Relaxed structures from a DFT study of Mg on Ga's site at the Sb core of the 90° Shockley partial in GaSb (F-43m)

They can include metastable forms and reference structures, such as a clean host or a free molecule. Learned potentials proposed many of the starting structures, and made any amorphous part.

The defect in the dipole's cell (Ga287MgSb288), relaxed in r2SCAN:
576
Lattice="21.2393 -21.3152 0.0118 23.7565 21.3152 -0.032 0 0 17.3492" pbc="T T T"
Sb 22.123 -18.205 0.012
Ga 24.598 -17.309 0.012
Sb 24.485 -14.651 0.008
Sb 16.966 -14.643 0.021
Ga 19.469 -13.753 0.014
Ga 26.952 -13.719 0.002
Sb 11.874 -11.068 0.007
Sb 19.442 -11.087 0.01
Sb 26.918 -11.077 0
Ga 21.948 -10.207 0.005
Sb 29.426 -7.565 -0.005
Sb 21.981 -7.545 0.006
Ga 24.487 -6.657 0.001
Ga 31.919 -6.701 0.016
Ga 9.307 -6.616 0.016
Ga 16.982 -6.642 -0.001
Sb 31.97 -4.052 0.017
Sb 9.214 -3.951 0.018
Sb 24.605 -3.995 0
Ga 4.151 -3.102 0.017
Ga 19.653 -3.105 -0.001
Ga 27.113 -3.099 -0.008
Sb 20.008 -0.458 -0.001
Ga 1.23 0.451 0.032
Sb 22.852 3.105 -0.004
Sb 15.52 3.233 -0.001
Ga 25.375 4.011 -0.006
Ga 17.997 4.055 -0.001
Sb 33.112 6.599 0.029
Sb 18.07 6.688 0.005
Sb 25.504 6.668 -0.003
Ga 28.029 7.545 0.002
Ga 20.554 7.565 -0.004
Ga 35.644 7.561 0.016
Sb 13.125 10.181 -0.017
Sb 20.578 10.212 0.002
Sb 28.069 10.211 -0.001
Ga 15.61 11.046 0.026
Ga 23.066 11.107 -0.008
Ga 30.588 11.096 0.013
Sb 23.027 13.763 -0.011
Sb 30.559 13.768 -0.005
Ga 18.055 14.578 -0.014
Ga 25.52 14.656 -0.012
Sb 25.411 17.315 -0.019
Ga 20.409 18.174 -0.021
Sb 3.772 -0.446 0.098
Ga 8.599 0.432 0.079
Ga 33.033 3.894 0.086
Sb 15.584 13.682 0.069
Ga 34.471 -3.249 0.192
Ga 14.949 0.673 0.337
Sb 34.994 -0.674 0.712
Ga 12.659 0.661 1.339
Sb 37.649 -0.626 1.917
Sb 13.228 -3.857 2.003
Sb 11.878 3.152 2.024
Sb 30.627 -11.099 2.145
Ga 13.174 -6.547 2.095
Ga 15.856 -3.044 2.141
Sb 31.055 -0.532 2.12
Sb 23.724 -0.442 2.15
Ga 26.273 0.461 2.092
Ga 42.509 0.477 2.134
Mg 36.868 3.813 2.143
Ga 7.035 4.056 2.121
Ga 14.29 4.145 2.133
Ga 9.417 7.589 2.098
Sb 21.655 17.284 2.149
Ga 24.122 18.196 2.146
Sb 18.382 -18.189 2.177
Ga 20.87 -17.299 2.181
Sb 20.745 -14.643 2.177
Sb 28.188 -14.621 2.153
Ga 15.63 -13.767 2.18
Ga 23.237 -13.759 2.173
Sb 15.664 -11.084 2.171
Sb 23.195 -11.103 2.17
Ga 33.127 -10.286 2.16
Ga 10.626 -10.155 2.194
Ga 18.179 -10.192 2.18
Ga 25.683 -10.208 2.171
Sb 33.115 -7.661 2.165
Sb 25.707 -7.557 2.169
Sb 10.634 -7.457 2.181
Sb 18.216 -7.522 2.186
Ga 20.741 -6.651 2.177
Ga 28.199 -6.684 2.16
Sb 5.457 -3.967 2.195
Sb 20.865 -3.988 2.183
Sb 28.285 -4.031 2.161
Ga 30.776 -3.18 2.185
Ga 38.003 -3.242 2.166
Ga 23.39 -3.092 2.167
Ga 7.966 -3.02 2.23
Sb 16.41 -0.428 2.243
Ga 18.902 0.448 2.201
Ga 5.083 0.458 2.249
Sb 4.598 3.102 2.169
Sb 19.149 3.104 2.171
Sb 26.629 3.107 2.152
Ga 21.644 4.001 2.168
Ga 29.2 3.965 2.161
Sb 29.301 6.642 2.163
Sb 36.882 6.626 2.156
Sb 21.767 6.657 2.166
Sb 14.353 6.755 2.169
Ga 31.851 7.5 2.206
Ga 16.849 7.559 2.174
Ga 24.266 7.561 2.166
Sb 16.856 10.191 2.189
Sb 24.309 10.221 2.165
Sb 31.873 10.199 2.179
Ga 19.333 11.086 2.17
Ga 26.815 11.114 2.165
Sb 19.292 13.733 2.168
Sb 26.791 13.779 2.161
Ga 21.768 14.633 2.16
Ga 29.3 14.681 2.167
Sb 23.773 20.854 2.156
Ga 35.59 -6.808 2.277
Sb 34.162 2.943 2.301
Sb 35.565 -4.179 2.379
Sb 7.673 -0.357 2.414
Ga 33.475 0.417 2.598
Sb 12.669 -0.378 3.87
Ga 12.077 -2.974 4.226
Sb 41.243 -0.474 4.247
Ga 29.858 0.445 4.248
Ga 38.689 0.472 4.238
Ga 10.676 4.105 4.223
Sb 22.13 -18.202 4.348
Ga 24.605 -17.305 4.349
Sb 16.964 -14.654 4.333
Sb 24.478 -14.655 4.342
Ga 19.469 -13.763 4.342
Ga 26.956 -13.769 4.336
Sb 19.445 -11.099 4.34
Sb 26.903 -11.123 4.335
Ga 29.386 -10.255 4.32
Ga 14.394 -10.153 4.328
Ga 21.95 -10.216 4.339
Sb 21.986 -7.555 4.338
Sb 29.378 -7.624 4.329
Sb 14.411 -7.458 4.304
Ga 31.879 -6.852 4.333
Ga 24.486 -6.658 4.336
Sb 31.878 -4.237 4.33
Sb 24.604 -4.002 4.332
Ga 19.619 -3.083 4.348
Ga 27.107 -3.109 4.328
Sb 27.371 -0.456 4.305
Ga 1.248 0.46 4.327
Sb 15.439 3.101 4.277
Sb 22.866 3.106 4.333
Sb 8.207 3.226 4.323
Ga 17.925 3.984 4.333
Ga 25.391 4.006 4.324
Ga 40.856 3.993 4.335
Sb 18.039 6.638 4.341
Sb 10.655 6.734 4.252
Sb 25.519 6.671 4.328
Ga 20.528 7.532 4.333
Ga 35.645 7.543 4.315
Ga 13.129 7.598 4.336
Ga 28.045 7.559 4.327
Sb 13.119 10.221 4.341
Sb 20.564 10.184 4.333
Sb 28.094 10.234 4.328
Ga 23.051 11.091 4.334
Ga 30.618 11.142 4.337
Sb 23.015 13.748 4.33
Sb 30.624 13.833 4.329
Ga 18.055 14.601 4.345
Ga 25.506 14.641 4.326
Sb 25.388 17.298 4.317
Ga 20.414 18.194 4.315
Sb 11.875 -11.08 4.368
Ga 16.957 -6.604 4.352
Ga 9.39 -6.495 4.358
Sb 39.216 -4.068 4.356
Sb 17.046 -3.931 4.363
Sb 9.413 -3.784 4.359
Ga 4.118 -3.117 4.351
Sb 3.757 -0.457 4.351
Sb 19.987 -0.436 4.422
Ga 15.154 0.43 4.391
Ga 22.537 0.455 4.358
Sb 30.395 3.064 4.377
Sb 38.371 3.086 4.355
Sb 33.106 6.589 4.402
Ga 15.621 11.031 4.366
Sb 15.604 13.658 4.406
Ga 34.287 -3.286 4.543
Ga 33.007 3.884 4.461
Ga 8.787 0.659 4.686
Sb 33.787 -0.697 5.06
Ga 11.071 0.649 5.692
Sb 31.143 -0.677 6.263
Sb 37.658 -0.52 6.431
Ga 42.501 0.458 6.419
Sb 11.824 3.138 6.371
Ga 9.427 7.572 6.441
Sb 18.395 -18.201 6.524
Ga 20.88 -17.305 6.526
Sb 20.739 -14.649 6.514
Sb 28.186 -14.613 6.521
Ga 23.233 -13.767 6.514
Ga 15.7 -13.75 6.502
Sb 15.672 -11.075 6.492
Sb 23.188 -11.109 6.511
Sb 30.629 -11.106 6.486
Ga 33.116 -10.255 6.521
Ga 10.622 -10.151 6.53
Ga 18.191 -10.199 6.506
Ga 25.677 -10.221 6.502
Sb 25.694 -7.571 6.506
Sb 33.107 -7.631 6.529
Sb 10.632 -7.459 6.528
Sb 18.227 -7.534 6.502
Ga 20.749 -6.658 6.505
Ga 28.187 -6.713 6.5
Ga 13.17 -6.55 6.493
Sb 28.249 -4.07 6.503
Sb 5.431 -4.001 6.51
Sb 20.875 -3.999 6.502
Sb 13.217 -3.858 6.481
Ga 30.739 -3.277 6.48
Ga 37.959 -3.179 6.51
Ga 23.4 -3.101 6.503
Ga 7.927 -3.047 6.507
Sb 23.745 -0.453 6.517
Ga 26.252 0.476 6.497
Sb 4.597 3.116 6.508
Sb 19.125 3.092 6.507
Sb 26.599 3.12 6.511
Ga 14.307 4.004 6.461
Ga 21.635 3.987 6.498
Ga 29.143 4.005 6.509
Ga 37.084 3.97 6.522
Ga 7.045 4.067 6.519
Sb 21.761 6.649 6.502
Sb 36.949 6.649 6.489
Sb 14.331 6.653 6.484
Sb 29.285 6.669 6.507
Ga 16.818 7.524 6.51
Ga 24.265 7.545 6.497
Ga 31.829 7.538 6.533
Sb 16.844 10.166 6.532
Sb 24.306 10.207 6.499
Sb 31.864 10.224 6.516
Ga 19.328 11.058 6.501
Ga 26.812 11.095 6.497
Sb 19.3 13.704 6.497
Sb 26.78 13.759 6.493
Ga 21.766 14.64 6.497
Ga 29.286 14.653 6.492
Sb 21.659 17.298 6.489
Ga 24.131 18.206 6.487
Sb 23.806 20.868 6.466
Ga 35.595 -6.807 6.58
Sb 35.562 -4.179 6.648
Ga 15.81 -3.005 6.554
Sb 7.336 -0.432 6.613
Ga 4.856 0.455 6.557
Ga 18.674 0.452 6.581
Sb 34.533 3.072 6.619
Sb 16.072 -0.345 6.737
Ga 35.234 0.497 6.933
Sb 11.069 -0.41 8.203
Ga 38.896 0.431 8.546
Ga 30.137 0.452 8.544
Sb 14.443 -7.516 8.639
Ga 11.716 -3.004 8.553
Sb 27.55 -0.457 8.595
Sb 41.384 -0.467 8.621
Sb 30.476 3.094 8.634
Ga 10.692 4.086 8.557
Sb 10.647 6.713 8.609
Ga 13.133 7.553 8.649
Sb 22.137 -18.205 8.693
Ga 24.608 -17.307 8.69
Sb 24.487 -14.65 8.682
Sb 16.971 -14.641 8.681
Ga 19.479 -13.753 8.686
Ga 26.954 -13.718 8.677
Sb 11.881 -11.098 8.694
Sb 19.44 -11.089 8.682
Sb 26.919 -11.076 8.674
Ga 14.405 -10.196 8.666
Ga 21.948 -10.207 8.68
Ga 29.411 -10.21 8.655
Sb 29.426 -7.565 8.669
Sb 21.981 -7.545 8.681
Ga 24.488 -6.657 8.677
Ga 31.918 -6.703 8.691
Ga 9.306 -6.614 8.696
Ga 16.98 -6.647 8.674
Sb 31.966 -4.053 8.69
Sb 39.207 -4.107 8.654
Sb 17.102 -3.984 8.669
Sb 24.608 -3.995 8.677
Sb 9.213 -3.949 8.695
Ga 4.152 -3.103 8.693
Ga 19.651 -3.108 8.675
Ga 27.119 -3.098 8.668
Sb 20.006 -0.46 8.676
Ga 1.234 0.45 8.709
Ga 22.518 0.457 8.66
Sb 8.272 3.11 8.656
Sb 22.847 3.105 8.675
Sb 38.352 3.059 8.691
Sb 15.518 3.233 8.673
Ga 33.088 3.905 8.733
Ga 25.369 4.011 8.678
Ga 40.851 4.012 8.663
Ga 17.994 4.056 8.673
Sb 33.104 6.602 8.696
Sb 18.069 6.689 8.679
Sb 25.504 6.669 8.674
Ga 28.028 7.548 8.677
Ga 35.638 7.517 8.658
Ga 20.554 7.565 8.671
Sb 13.125 10.18 8.658
Sb 20.578 10.211 8.675
Sb 28.067 10.213 8.675
Ga 15.61 11.044 8.7
Ga 23.065 11.108 8.667
Ga 30.587 11.095 8.687
Sb 15.583 13.68 8.742
Sb 23.027 13.764 8.665
Sb 30.559 13.768 8.671
Ga 18.056 14.57 8.659
Ga 25.52 14.656 8.663
Sb 25.412 17.315 8.656
Ga 20.402 18.183 8.656
Sb 3.775 -0.447 8.774
Ga 8.6 0.433 8.753
Ga 34.466 -3.259 8.862
Ga 14.948 0.674 9.011
Sb 34.986 -0.679 9.365
Ga 12.658 0.662 10.013
Sb 37.624 -0.661 10.59
Sb 13.227 -3.86 10.678
Sb 11.877 3.152 10.699
Sb 28.19 -14.62 10.828
Ga 23.242 -13.756 10.847
Sb 15.649 -11.11 10.846
Sb 23.198 -11.099 10.845
Sb 30.627 -11.1 10.82
Ga 33.127 -10.288 10.835
Ga 25.687 -10.204 10.846
Sb 33.113 -7.663 10.84
Sb 25.713 -7.551 10.844
Ga 28.207 -6.674 10.836
Ga 13.173 -6.55 10.77
Sb 28.302 -4.018 10.837
Ga 38.002 -3.275 10.84
Ga 23.39 -3.094 10.842
Ga 15.854 -3.046 10.816
Sb 31.105 -0.498 10.797
Sb 23.726 -0.444 10.825
Ga 26.278 0.461 10.766
Ga 42.508 0.471 10.812
Sb 4.609 3.103 10.843
Sb 19.143 3.104 10.846
Sb 26.638 3.107 10.826
Ga 36.942 3.856 10.838
Ga 21.637 4.002 10.843
Ga 29.215 3.965 10.835
Ga 7.043 4.057 10.795
Ga 14.289 4.145 10.807
Sb 29.302 6.641 10.837
Sb 36.884 6.567 10.831
Sb 21.765 6.658 10.841
Sb 14.352 6.755 10.844
Ga 9.418 7.588 10.773
Ga 16.849 7.558 10.849
Ga 24.265 7.562 10.841
Sb 24.307 10.222 10.84
Ga 19.334 11.083 10.845
Ga 26.813 11.116 10.84
Sb 19.293 13.729 10.842
Sb 26.791 13.779 10.835
Ga 21.767 14.636 10.834
Ga 29.3 14.681 10.842
Sb 21.652 17.29 10.823
Ga 24.123 18.195 10.821
Sb 23.774 20.853 10.831
Sb 18.394 -18.192 10.852
Ga 20.884 -17.294 10.856
Sb 20.75 -14.641 10.851
Ga 15.658 -13.802 10.855
Ga 10.628 -10.167 10.869
Ga 18.172 -10.211 10.854
Sb 10.635 -7.465 10.855
Sb 18.209 -7.536 10.86
Ga 20.736 -6.659 10.851
Sb 5.459 -3.968 10.869
Sb 20.863 -3.994 10.858
Ga 30.797 -3.155 10.862
Ga 7.965 -3.017 10.904
Sb 16.408 -0.43 10.917
Ga 18.899 0.448 10.875
Ga 5.087 0.459 10.923
Ga 31.851 7.5 10.881
Sb 16.856 10.191 10.864
Sb 31.873 10.198 10.854
Ga 35.588 -6.815 10.951
Sb 34.29 3.01 10.969
Sb 35.556 -4.185 11.053
Sb 7.675 -0.356 11.089
Ga 33.554 0.443 11.289
Sb 12.668 -0.378 12.544
Ga 12.076 -2.973 12.899
Sb 41.225 -0.464 12.92
Ga 38.645 0.45 12.875
Ga 29.872 0.45 12.916
Ga 10.677 4.105 12.899
Sb 10.656 6.733 12.927
Sb 22.147 -18.202 13.016
Ga 24.618 -17.302 13.02
Sb 16.968 -14.655 13.021
Sb 24.48 -14.653 13.018
Ga 19.478 -13.765 13.019
Ga 26.959 -13.766 13.011
Sb 11.883 -11.109 13.031
Sb 19.443 -11.101 13.017
Sb 26.906 -11.12 13.009
Ga 29.388 -10.253 12.994
Ga 14.394 -10.162 13.006
Ga 21.951 -10.217 13.014
Sb 21.986 -7.556 13.013
Sb 29.38 -7.621 13.004
Sb 14.41 -7.466 12.977
Ga 31.881 -6.849 13.008
Ga 24.488 -6.658 13.01
Ga 16.955 -6.609 13.026
Ga 9.389 -6.493 13.029
Sb 31.881 -4.232 13.006
Sb 39.218 -4.079 13.032
Sb 24.608 -4.001 13.005
Sb 17.044 -3.935 13.036
Sb 9.412 -3.784 13.031
Ga 4.119 -3.117 13.025
Ga 19.616 -3.085 13.021
Ga 27.113 -3.107 13.001
Sb 3.761 -0.458 13.024
Sb 27.383 -0.453 12.976
Ga 1.253 0.459 12.999
Ga 22.534 0.454 13.03
Sb 15.437 3.101 12.952
Sb 22.863 3.106 13.004
Sb 30.44 3.064 13.034
Sb 38.32 3.094 12.979
Sb 8.208 3.227 12.999
Ga 17.922 3.985 13.009
Ga 25.388 4.007 12.992
Ga 40.848 3.998 12.983
Sb 18.038 6.639 13.016
Sb 25.519 6.671 13.001
Ga 20.527 7.532 13.008
Ga 35.64 7.5 13.023
Ga 13.13 7.597 13.011
Ga 28.045 7.561 13.001
Sb 13.119 10.22 13.016
Sb 20.563 10.184 13.009
Sb 28.092 10.235 13.001
Ga 15.621 11.03 13.041
Ga 23.05 11.091 13.008
Ga 30.617 11.141 13.013
Sb 23.015 13.748 13.003
Sb 30.624 13.832 13.002
Ga 18.057 14.591 13.019
Ga 25.506 14.641 13
Sb 25.389 17.298 12.991
Ga 20.409 18.201 12.988
Sb 19.985 -0.438 13.095
Ga 15.152 0.43 13.065
Sb 33.098 6.591 13.085
Sb 15.603 13.657 13.082
Ga 34.29 -3.284 13.221
Ga 33.075 3.892 13.159
Ga 8.788 0.66 13.361
Sb 33.803 -0.69 13.75
Ga 11.071 0.649 14.367
Sb 31.146 -0.671 14.937
Sb 11.823 3.138 15.048
Sb 37.654 -0.529 15.095
Ga 42.5 0.456 15.091
Ga 14.307 4.004 15.137
Ga 9.427 7.572 15.116
Sb 23.807 20.867 15.134
Sb 18.399 -18.202 15.174
Ga 20.883 -17.305 15.177
Sb 20.739 -14.649 15.194
Sb 28.186 -14.613 15.196
Ga 23.232 -13.766 15.189
Ga 15.701 -13.75 15.193
Sb 15.672 -11.075 15.171
Sb 23.188 -11.109 15.186
Sb 30.629 -11.107 15.161
Ga 33.116 -10.256 15.196
Ga 10.622 -10.152 15.19
Ga 18.191 -10.199 15.184
Ga 25.677 -10.22 15.176
Sb 25.695 -7.57 15.18
Sb 33.106 -7.631 15.204
Sb 10.632 -7.459 15.192
Sb 18.227 -7.534 15.177
Ga 20.749 -6.658 15.179
Ga 28.189 -6.711 15.175
Ga 13.17 -6.55 15.165
Sb 28.252 -4.068 15.178
Sb 5.431 -4.001 15.184
Sb 20.875 -3.999 15.174
Sb 13.217 -3.858 15.154
Ga 30.742 -3.272 15.156
Ga 37.958 -3.184 15.178
Ga 23.4 -3.101 15.175
Ga 7.927 -3.047 15.181
Ga 15.809 -3.005 15.227
Sb 23.745 -0.453 15.186
Ga 4.856 0.455 15.231
Ga 26.251 0.476 15.163
Sb 4.598 3.116 15.184
Sb 19.125 3.092 15.18
Sb 26.602 3.12 15.17
Ga 21.635 3.988 15.17
Ga 29.148 4.004 15.16
Ga 37.09 3.97 15.206
Ga 7.046 4.067 15.195
Sb 21.76 6.649 15.176
Sb 36.951 6.648 15.193
Sb 14.331 6.653 15.159
Sb 29.285 6.668 15.179
Ga 16.818 7.524 15.185
Ga 24.265 7.546 15.17
Ga 31.83 7.537 15.227
Sb 16.844 10.166 15.208
Sb 24.306 10.207 15.173
Sb 31.864 10.223 15.19
Ga 19.328 11.058 15.178
Ga 26.812 11.095 15.172
Sb 19.3 13.704 15.176
Sb 26.78 13.759 15.167
Ga 21.767 14.639 15.168
Ga 29.286 14.653 15.165
Sb 21.66 17.296 15.158
Ga 24.132 18.205 15.16
Ga 35.593 -6.808 15.256
Sb 35.561 -4.18 15.327
Sb 7.336 -0.432 15.288
Ga 18.673 0.451 15.254
Sb 34.537 3.075 15.334
Sb 16.071 -0.345 15.411
Ga 35.24 0.497 15.634
Sb 11.068 -0.411 16.878
Ga 11.716 -3.004 17.227
Ga 30.121 0.449 17.216
Ga 38.926 0.431 17.18
Ga 10.69 4.086 17.233
Ga 14.405 -10.187 17.344
Ga 29.411 -10.21 17.329
Sb 14.445 -7.508 17.312
Sb 39.206 -4.098 17.331
Sb 17.104 -3.98 17.342
Sb 27.538 -0.459 17.266
Sb 41.398 -0.483 17.293
Ga 22.52 0.458 17.331
Sb 38.416 3.026 17.307
Sb 8.27 3.109 17.333
Sb 30.439 3.092 17.296
Ga 40.862 4.004 17.305
Sb 10.647 6.713 17.284
Ga 13.133 7.553 17.324
